We ran HSE06 on Sc$_4$IrAu$_2$Zn intermetallic (space group R$\bar{3}$m) (using the Sc$_4$IrCu$_2$Zn cell parameters) and found that its N(E) within ~0.2 eV of E$_F$ is 0.487 states/eV per atom.